1. Ti4Ge3Si [P21/m], dilute Ga solute: r²SCAN (remark: it replaces Ge) heat of solution at saturation 0.12 eV, change of volume 0.4 Å³ per solute atom
2. Mg2Au3Al (110) surface [Cmmm, orthorhombic], outermost layer half a layer of Au, subsurface Mg, Au and Al: r²SCAN outer atoms move out from slab middle (Au) -0.32 Å
3. wurtzite gallium(III) nitride [P63mc, hexagonal], Be–Sn complex (Be_Ga–Sn_Ga): r²SCAN binding energy (positive if they attract) (Be_Ga(-1) + Sn_Ga(+1) → Be_Ga–Sn_Ga(0)) 0.55 eV
4. ordered In0.5Ga0.5N [Pmc21, orthorhombic], N vacancy, site 2b at 0.5 0.36 0.14: r²SCAN with HSE06 band edges (remark: further charges may be stable) transition level above valence band (+1/0) 1.57 eV, transition level below conduction band (+1/0) 0.01 eV
5. α-bismuth(III) oxide (11-1) surface [P21/c, monoclinic], outermost layer O, subsurface Bi, Bi, O and BiO2: r²SCAN outer atoms move out from slab middle (O) -0.20 Å
6. Heusler Co2NbAl (111) surface [Fm-3m, cubic], outermost layer Nb, subsurface Co: r²SCAN work function 3.01 eV
7. Ag2HgSiTe3Se [Cm, monoclinic], Te vacancy, site 2a at 0.32 0 0.79, in the growth that favours it most: r²SCAN+rVV10 with HSE06 band edges (remark: further charges may be stable) formation energy with Fermi level at valence band top (charge +2) 1.48 eV, formation energy with Fermi level at valence band top (charge +1) 1.84 eV, formation energy with Fermi level at valence band top (charge 0) 1.95 eV
8. Zn3Te2Se [Cc, monoclinic], Te vacancy, site 4a at 0.39 0.25 0.64, in the growth that favours it most: r²SCAN+rVV10 with HSE06 band edges (remark: further charges may be stable) formation energy with Fermi level at valence band top (charge +2) 0.56 eV, formation energy with Fermi level at valence band top (charge +1) 1.92 eV, formation energy with Fermi level at valence band top (charge 0) 2.33 eV
9. alpha-neptunium (100) surface, outermost layer Np, subsurface Np: r²SCAN mean surface energy 2.53 J/m², mean tensile surface stress averaged over directions 3.4 N/m
10. Ag2HgSiS4 [I-42m, tetragonal], substitutional Li on the Hg site: HSE06 transition level above valence band (0/-1) 0.09 eV, transition level below conduction band (0/-1) 1.44 eV
11. La4SiAs2 [I-42d], (211) surface, ending in 2 La over 2 La and SiAs: r²SCAN+rVV10 work function 2.30 eV
12. Ag2ScInO4 [P-3m1], Ho on Ag's site, in equilibrium with the phases into which the crystal would decompose: r²SCAN with HSE06 band edges (remark: further charges may be stable) formation energy with Fermi level at valence band top (charge +2) 1.85 eV, formation energy with Fermi level at valence band top (charge +1) 3.82 eV, formation energy with Fermi level at valence band top (charge 0) 5.94 eV
13. ordered Sn0.125Ge0.875Te (11-20) surface [R3m, rhombohedral], outermost layer half a layer of Ge4Te4, subsurface SnGe3Te4: r²SCAN+rVV10 surface energy 0.45 J/m2
14. neodymium hydroxide sulfate (Nd(SO4)(OH)) [P21/c, monoclinic], O vacancy, site 4e at 0.3 0.67 0.44: r²SCAN with HSE06 band edges (remark: 4f levels left out) transition level above valence band (+2/0) 2.63 eV, transition level below conduction band (+2/0) 4.76 eV, transition level above valence band (0/-1) 6.66 eV, transition level below conduction band (0/-1) 0.72 eV
15. AgIn2AsS2 (100) surface [I-4m2, tetragonal], outermost layer AgIn2AsS2, subsurface AgIn2AsS2: r²SCAN+rVV10 tensile surface stress averaged over directions 0.4 N/m
16. TlDySe2 [R-3m, rhombohedral], Se-on-Tl antisite defect, in the growth that favours it most: r²SCAN+rVV10 with HSE06 band edges (remark: further charges may be stable) formation energy with Fermi level in mid gap 0.39 eV
17. β-tellurium dioxide [Pbca, orthorhombic], interstitial Li, in the growth that favours it most: r²SCAN+rVV10 with HSE06 band edges (remark: further charges may be stable) formation energy with Fermi level in mid gap 0.41 eV
18. Al0.933V0.067Sb [F-43m], random alloy: r²SCAN+rVV10 mean nearest neighbour distances (Al–Sb) 2.67 Å, mean nearest neighbour distances (V–Sb) 2.68 Å
19. Zr6Pd7Al16 (110) surface [Fm-3m, cubic], outermost layer half a layer of Al, subsurface 2 Zr and, on the other side, outermost layer half a layer of Al, subsurface Zr2Pd3Al8: r²SCAN mean surface energy 1.82 J/m², mean tensile surface stress averaged over directions 2.2 N/m
20. Mg(ClO4)2 [P21/c], (011) surface, ending in O over half a plane of O, Cl and 2 O, from the bulk band edges: r²SCAN ionization energy 9.65 eV
21. Li4UO5 [I4/m, tetragonal], substitutional Ta on the U site: HSE06 transition level above valence band (+1/-1) 0.96 eV, transition level below conduction band (+1/-1) 3.08 eV
22. Sr2CrTaO6 (100) surface [Fm-3m, cubic], outermost layer CrTaO4, subsurface Sr2O2, from the bulk band edges: HSE06 ionization energy 5.94 eV
23. Sr3ZnPdO6 [R-3c], Li on Zn's site: r²SCAN with HSE06 band edges (remark: further charges may be stable) zero phonon line (electron capture at charge 0) 3.10 eV, relaxation energy (electron capture at charge 0) 0.57 eV, mean phonon energy (electron capture at charge 0) 59 meV, lower bound on the Huang Rhys factor (electron capture at charge 0) 9.6, classical barrier to nonradiative capture (electron capture at charge 0) 2.82 eV, emission peak if radiative (electron capture at charge 0) 2.53 eV
24. Ga0.489In0.511Sb [F-43m], random alloy: r²SCAN+rVV10 mixing energy 13.5 meV/atom, interaction parameter 0.108 eV per shared site, density 5.65 g/cm³, volume above Vegard's law 0.0 %